[TM] HgMg3Se2Te2 (R3m, no. 160): atomic volume = 29.8 Å³/atom